We ran HSE on the complex formed by substitutional Al and the C self-interstitial in diamond (carbon) (charge -2, spin 1/2, about Cs symmetry, nucleus: Al with 5 C at 1.80 to 2.04 Å, part of the defect, 2.4 Å from the atom with the most spin) (remark: the isotropic part lacks core polarization) and found that its isotropic ²⁷Al hyperfine coupling a is 3.56 MHz and its axial ²⁷Al hyperfine coupling b (A∥ = a + 2b) is 0.98 MHz.
When a Zn atom (bonded to 3 O at 1.99 to 2.06 Å and 1 N at 2.00 Å; bonded to the added N; 7.0 Å into the amorphous InGaZn4O7 from the interface) at N on O's site with added H (charge 0; 6.8 Å into the amorphous InGaZn4O7 from the interface) in a stack of amorphous HfO2 on amorphous InGaZn4O7 is calculated with HSE (remark: one small model of the interface), the intrinsic-atomic-orbital (IAO) charge of Zn (ground state) is 1.49 e.
When the reaction La-O + CH3OH → La-OCH3 + H-O of one molecule with one La-O bond in amorphous La2O3 (at one 2.41 Å bond picked as typical, with the attacked La bonded to 6 O, and the leaving O to 4 La at angles of 95°, 98° and 110° to the bond, in the product) is calculated with r2SCAN+rVV10 (remark: a learned potential made the glass; other bonds change too; the molecule falls apart with no barrier; the attacked bond doesn't fully break; the search may have missed a lower form), the distance from the attacked La to the leaving O is 2.65 Å, the distance from the attacked La to the molecule's O is 2.65 Å, the distance from the molecule's O to the transferred H is 1.54 Å and the distance from the leaving O to the transferred H is 1.01 Å.
When scandium-doped HfO<sub>2</sub> in the polar Pca2_1 phase, Sc on 12.5% of cation sites with compensating V_O on 3.12% of O sites (film orientation (001), biaxial strain 0%, one Hf<sub>28</sub>Sc<sub>4</sub>O<sub>62</sub> SQS, switching path: uniform, polar ↔ spacer layer swap) is calculated with HSE06 on r2SCAN+rVV10 geometries (remark: not checked against measurements), the switching barrier is 54.3 meV per formula unit.